Computed values

When free carriers (electrons) in aluminate sodalite Cd4Al6O12Te is calculated with HSE06 + SOC, the thermoelectric power (TEP) at 600 K with doping of 1e+18 per cubic centimetre is -451 μV K⁻¹, the thermoelectric power (TEP) at 600 K with doping of 1e+19 per cubic centimetre is -257 μV K⁻¹ and the thermoelectric power (TEP) at 600 K with doping of 1e+20 per cubic centimetre is -96 μV K⁻¹.
When MgMnGa4Se8 [C2] (calculated at 300 K) is calculated with r²SCAN+rVV10, the phonon thermal conductivity in the a direction inside one 100 nm grain is 2.7 W/(m·K), the intragrain lattice thermal conductivity along b for a grain size of 100 nm is 4.0 W/(m·K) and the intragrain lattice thermal conductivity along c for a grain size of 100 nm is 2.6 W/(m·K).
We ran r2SCAN on Y5Ru2O12 [C2/m] and found that its maximum phonon frequency is 737 cm^-1, its phonon band center is 349 cm^-1, its first-moment Debye temperature is 669 K, its largest gap in the phonon spectrum is 0 cm^-1, its phonon zero-point energy EZP is 64.9 meV atom⁻¹ and its isochoric specific heat capacity (298 K) is 0.439 kJ/(kg K).
We ran r2SCAN on SrYAgS3 [P2_1/m] and found that its electronic dielectric constant is 5.58, its ionic contribution to the dielectric constant is 8.56, its optical index n is 2.36, its birefringence Δn is 0.154, its sub-gap reflectivity R is 0.164 and its electronic contribution to the polarizability is 20.6 Å³ per formula unit.
We ran r2SCAN on CaGeSeO6 [P-31c] and found that its O c-axis RMS displacement at 298 K is 0.081 Å and its root-mean-square displacement of oxygen perpendicular to the c axis at 298 K is 0.074 Å.
We ran r²SCAN + SOC on Sr2AuAs [Fm-3m] (remark: The undoped crystal's own electrons and holes change the coefficient by 10 μV/K or more up to 10¹⁸ per cm³ at 600 K and up to 10¹⁹ at 900 K, and the second set's often at heavier doping and lower temperature too. Those values hang on the gap, and on giving electrons and holes the same relaxation time. r2SCAN usually makes a gap too narrow. HSE06 gives these bands a gap of 0.72 eV) and found that its intrinsic carrier concentration at 600 K is 1.2e+17 cm⁻³ and its intrinsic carrier concentration at 900 K is 2.4e+18 cm⁻³.
When Zn8Se7S [F-43m] is calculated with r2SCAN, the large-polaron binding energy for holes is 28 meV and the binding energy Eb of the Frohlich electron polaron is 13 meV.
When α-cobaltous iodide is calculated with r²SCAN+U+rVV10, the average second-order on-site IFC of Co atoms is 67 N/m and the average second-order on-site IFC of I atoms is 65 N/m.
When holes in MgHg3Te4 [I-42m] is calculated with HSE06 + SOC, the thermoelectric power (TEP) at 300 K with doping of 1e+18 per cubic centimetre is 456 μV K⁻¹, the thermoelectric power (TEP) at 300 K with doping of 1e+19 per cubic centimetre is 263 μV K⁻¹, the thermoelectric power (TEP) at 300 K with doping of 1e+20 per cubic centimetre is 100 μV K⁻¹ and the thermoelectric power (TEP) at 300 K with doping of 1e+21 per cubic centimetre is 30 μV K⁻¹.
We ran r²SCAN + SOC on free carriers (electrons) in ullmannite-type IrSbSe (remark: The undoped crystal's own electrons and holes change the coefficient by 10 μV/K or more up to 10¹⁸ per cm³ at 900 K, and the second set's often at heavier doping and lower temperature too. Those values hang on the gap, and on giving electrons and holes the same relaxation time. r2SCAN usually makes a gap too narrow. HSE06 gives these bands a gap of 1.82 eV) and found that its peak τ-scaled power factor σS²/τ at 300 K is 26 ×10¹⁰ W/(m K² s), its peak τ-scaled power factor σS²/τ at 600 K is 65 ×10¹⁰ W/(m K² s) and its peak τ-scaled power factor σS²/τ at 900 K is 92 ×10¹⁰ W/(m K² s).
We ran r²SCAN+U on CaV4O9 [P4/n] (calculated at 600 K) and found that its median heat-carrier MFP is 20 nm, its median vg of heat-carrying phonons is 3.2 km s⁻¹ and its median phonon lifetime (heat-carrying modes) is 4.8 ps.
When ilmenite nickel titanium trioxide (calculated at 600 K) is calculated with r²SCAN+U, the κph is 5.8 W/(m·K), the κ_lat without phonon-isotope scattering is 5.8 W/(m·K), the lattice thermal conductivity including grain-boundary scattering (100 nm grains) is 4.3 W/(m·K), the phonon thermal diffusivity Dph is 1.5 mm²/s, the constant-volume heat capacity is 3.78 MJ/(m³ K) and the specific-heat-weighted anharmonic phonon linewidth in percent of frequency is 4.6.